Simulation summary

| compound | space group | system | functional | frequency at 50% cumulative lattice thermal conductivity for 100 nm grains [cm⁻¹] | frequency at 90% cumulative lattice thermal conductivity for 100 nm grains [cm⁻¹] |
|---|---|---|---|---|---|
| RuLuCa2O6 | P21/c | at 300 K | r²SCAN | 74 | 221 |
| Ru2ZrSn | Fm-3m | at 600 K | r²SCAN | 136 | 197 |
| Co5Sr6O15 | C2 | at 300 K | r2SCAN+U | 83 | 356 |
| ZrZnMgO4 | Imma | at 600 K | r²SCAN | 83 | 259 |
| GeSi | P-6m2 | at 600 K | r²SCAN | 102 | 188 |
| MnOSe | Pnma | at 600 K | r2SCAN+rVV10 | 79 | 152 |
| Bi2OSe2 | Cmc21 | at 300 K | r2SCAN+rVV10 | 33 | 135 |
| Mg6SiO8 | Fm-3m | at 300 K | r²SCAN | 167 | 391 |
| Mn2CaBaO5 | P4/mmm | at 300 K | r2SCAN+U | 155 | 307 |
| ReMgBa2N4 | P21/m | at 600 K | r²SCAN | 54 | 147 |
| stannite SnBeCu2S4 | - | at 300 K | r²SCAN | 55 | 93 |
| HoSeF | Pnma | at 300 K | r²SCAN | 58 | 144 |
| GaInO2 | R-3m | at 600 K | r²SCAN | 111 | 296 |
| BaMo2P4O14 | C2/c | at 300 K | r2SCAN+U | 66 | 231 |
| MgGeF6 | R-3 | at 300 K | r²SCAN | 83 | 305 |
| orthorhombic CoTmO3 | - | at 600 K | r2SCAN+U | 82 | 330 |
| AlInMgSe4 | I-4 | at 300 K | r2SCAN+rVV10 | 42 | 92 |
| VFr2Cl6 | I4/mmm | at 300 K | r2SCAN+U+rVV10 | 26 | 52 |
| Y4MnOSe6 | P63mc | at 300 K | r²SCAN | 70 | 173 |
| WTeSe | C2/m | at 600 K | r2SCAN+rVV10 | 58 | 113 |
| SnRuSbO6 | P42nm | at 600 K | r²SCAN | 110 | 243 |
| VF4 | P21/c | at 300 K | r2SCAN+U+rVV10 | 92 | 431 |
| SnBeAsP | Cc | at 600 K | r²SCAN | 65 | 152 |
| ZnSiSb2 | I-42d | at 600 K | r2SCAN+rVV10 | 54 | 107 |